Calculated properties

At the hybrid DFT (HSE06) level, tetragonal LiYCl4 (space group I41/a) shows a calculated least direct gap of 5.97 eV and a calculated band gap with spin-orbit coupling of 5.94 eV.

At the DFT (r2SCAN) level, Pd7SnP2 (space group I4/mmm) shows a states at the Fermi level per eV per atom of its element (Pd 4d) of 0.38, a states at the Fermi level per eV per atom of its element (Sn 5s) of 0.071, a states at the Fermi level per eV per atom of its element (Sn 5p) of 0.43 and a states at the Fermi level per eV per atom of its element (P 3p) of 0.52.

At the r2SCAN+U level, tetragonal Sr3Fe2RuO9 (space group P4/mmm) shows a states at the Fermi level per eV per atom of its element (Sr 4d) of 0.002, a states at the Fermi level per eV per atom of its element (Fe 3d) of 0.11, a states at the Fermi level per eV per atom of its element (Ru 4d) of 0.027 and a states at the Fermi level per eV per atom of its element (O 2p) of 0.070.

According to DFT (r2SCAN), rhombohedral Sr2NH (space group R-3m) has a bulk over shear modulus of 1.39, a longitudinal sound speed of 4.63 km/s, a transverse sound speed of 2.81 km/s, a mean sound speed of 3.10 km/s, a Debye temperature of 341 K and a minimum lattice thermal conductivity of 0.78 W/(m K).

According to r2SCAN+rVV10, monoclinic Pb2RuCl8 (space group C2/m) has an energy above hull of 43 meV/atom, a cohesive energy of 3.24 eV/atom, a density of 4.44 g/cm³ and a formation energy with spin-orbit coupling of -1.058 eV/atom.

According to r2SCAN+U, CdV2O(PO4)2 (space group Pnma) has an electrons per atom (filled shells, O 2p) of 5.1 and a band centre from the valence band top (filled shells, O 2p) of -4.83 eV.

According to r2SCAN+U, tetragonal CsBaPuO4 (space group I4mm) has a volume of 20 Å³ per atom.

According to DFT (r2SCAN), tetragonal Hf6AlSn (space group P4/mmm) has a shear modulus of 53.2 GPa, a Young's modulus of 138 GPa, a Poisson ratio of 0.30, a density of 12.1 g/cm³, a hydrostatic bulk modulus of 115 GPa and a universal anisotropy index of 2.5.

At the r2SCAN+rVV10 level, CsCuZnSe2 (space group Cmme) shows a calculated band gap of 2.2 eV.

According to r2SCAN+rVV10, triclinic PdSe6I2 (space group P-1) has an energy above hull of 3 meV/atom, a cohesive energy of 2.72 eV/atom, a density of 5.37 g/cm³ and a formation energy with spin-orbit coupling of -0.103 eV/atom.

According to DFT (r2SCAN), monoclinic Lu3Be2Si4 (space group C2/m) has a mean interband ε2 from 800 to 2500 nm of 16.

According to r2SCAN+U, PbAcCu2F8 (space group I-4) has a magnetic moment of 0.1 μB per atom.

At the DFT (r2SCAN) level, trigonal Co2Se3 (space group P-31c) shows a largest spin moment within a sphere of 2.00 μB.

According to DFT (r2SCAN), Hf4GaC3 (space group P63/mmc) has an elastic constant (C11) of 401 GPa, an elastic constant (C12) of 87.8 GPa, an elastic constant (C13) of 87.3 GPa, an elastic constant (C33) of 333 GPa and an elastic constant (C44) of 138 GPa.

At the r2SCAN + SOC level, narsarsukite (Na2TiSi4O11) shows a r2SCAN gap with the coupling of 3.25 eV.

According to DFT (r2SCAN), orthorhombic Rb2HfO3 (space group Cmcm) has an electrons per atom (filled shells, Rb 4p) of 6.0, a band centre from the valence band top (filled shells, Rb 4p) of -9.65 eV, an electrons per atom (filled shells, Hf 5d) of 1.9, a band centre from the valence band top (filled shells, Hf 5d) of -2.10 eV, an electrons per atom (filled shells, O 2p) of 5.1 and a band centre from the valence band top (filled shells, O 2p) of -1.27 eV.

According to DFT (r2SCAN), monoclinic Ba3Cu2Sn4 (space group C2/m) (remark: metallic, and in good metals electrons carry most of the heat) has a bulk over shear modulus of 1.71, a longitudinal sound speed of 3.59 km/s, a transverse sound speed of 2.06 km/s, a mean sound speed of 2.29 km/s, a Debye temperature of 215 K and a minimum lattice thermal conductivity of 0.43 W/(m K).

At the r2SCAN+rVV10 level, C20H12O5W (space group P-1) shows a nearest neighbours (H–C) of 1.08 Å, a nearest neighbours (C–O) of 1.15 Å, a nearest neighbours (C–C) of 1.25 Å and a nearest neighbours (W–C) of 1.98 Å.

At the r2SCAN+rVV10 level, rhombohedral BaAgSeBr (space group R-3m) shows a distance to the next valence band of 0.00 eV.

At the DFT (r2SCAN) level, cubic V6CoAs (space group Pm-3) shows a plasma frequency of 2.90 eV, a rms Fermi velocity of 1.91 ×10⁵ m/s, a resistivity times mean free path of 12.8 ×10⁻¹⁶ Ω m² and a spin polarisation of current of -27 %.

According to r2SCAN+rVV10, hexagonal Ce3TiSb5 (space group P63/mcm) has a plasma frequency of 2.76 eV, a rms Fermi velocity of 3.61 ×10⁵ m/s, a resistivity times mean free path of 29.4 ×10⁻¹⁶ Ω m², a lowest plasma frequency of 1.73 eV, a highest plasma frequency of 4.11 eV and a resistivity times mean free path along best axis of 15.3 ×10⁻¹⁶ Ω m².

According to r2SCAN+rVV10, orthorhombic CsKPdBr4 (space group Pmmm) has a quadrupole coupling size (K) of 0.935 MHz, a highest NQR line (K) of 0.495 MHz, a field gradient Vzz (Br) of 36.8 ×10²¹ V/m², a field gradient's asymmetry (Br) of 0.14, a quadrupole coupling size (Br) of 275 MHz and a highest NQR line (Br) of 138 MHz.

According to r2SCAN+U, triclinic CsBiCuF6 (space group P1) has a magnetisation of 0.066 T.

At the DFT (r2SCAN) level, rhombohedral Y4ScAl2 (space group R-3m) shows a field gradient Vzz (Sc) of -0.27 ×10²¹ V/m², a field gradient's asymmetry (Sc) of 0.00, a quadrupole coupling size (Sc) of 1.46 MHz, a highest NQR line (Sc) of 0.312 MHz, a field gradient Vzz (Al) of 0.06 ×10²¹ V/m² and a field gradient's asymmetry (Al) of 0.00.

At the DFT (r2SCAN) level, hexagonal RhZn3 (space group P63/mmc) shows a colour CIELAB (L*) of 80, a colour CIELAB (a*) of -3, a colour CIELAB (b*) of 9 and a colour CIELAB (C*) of 10.

According to hybrid DFT (HSE06), CrPO4·H2O (space group C2/c) has a calculated least direct gap of 4.03 eV.

According to DFT (r2SCAN), Cu3SnSeS3 (space group Cm) has a nearest neighbours (Cu–S) of 2.27 Å, a nearest neighbours (Cu–Se) of 2.41 Å and a nearest neighbours (Sn–S) of 2.45 Å.

At the DFT (r2SCAN) level, tetragonal Sr9In4 (space group I4/m) shows an electrons outside the atoms per formula unit of 0.39.

At the DFT (r2SCAN) level, tetragonal Ti6FeZn (space group I4/mmm) shows an elastic constant (C11) of 158 GPa, an elastic constant (C12) of 75.2 GPa, an elastic constant (C13) of 89.4 GPa, an elastic constant (C33) of 105 GPa, an elastic constant (C44) of 84.9 GPa and an elastic constant (C66) of 66.7 GPa.

According to r2SCAN+rVV10, BaAg3Sb2 (space group P-3m1) has a wavelength (dip in reflectance) of 700 nm and a reflectance (dip in reflectance) of 29 %.

At the DFT (r2SCAN) level, monoclinic Sc3S4 (space group C2/m) shows an absorption of a small sphere in water (400 to 700 nm) of 3.5 μm²/μm³ and an absorption of a small sphere in water (700 to 1350 nm) of 12 μm²/μm³.

At the DFT (r2SCAN) level, monoclinic Ba2InIrO6 (space group C2/m) shows an electrons per atom (filled shells, Ir 5d) of 6.3, a band centre from the valence band top (filled shells, Ir 5d) of -4.53 eV, an electrons per atom (filled shells, O 2p) of 5.0 and a band centre from the valence band top (filled shells, O 2p) of -3.43 eV.